Computed values

MgRh2Zn2, (100) film, about 14 Å thick (on the ordered crystal's own axes), with Al for the outermost Zn / r2SCAN / density of electronic states g(E) within roughly 0.2 eV on either side of the Fermi level: 0.340 states/eV per atom
Ta4Nb (space group I4/m) / rMS-RPBEl / density of electronic states g(E) within roughly 0.2 eV on either side of the Fermi level: 1.367 states/eV per atom